| Compound | Space group | System | Theory | Energy difference ΔE with respect to the unstrained lattice [meV atom⁻¹] | Mean biaxial stress (tension positive) [GPa] |
|---|---|---|---|---|---|
| TaV2MoCN3 | P3m1 | -2.4% biaxial strain in the (0001) plane | MACE-MPA-0 (machine-learned potential) | 22.93 | -16.21 |
| trigonal Se | P3221 | +1.2% biaxial strain in the (11-20) plane | PBE+D3(BJ) | 1.541 | 0.878 |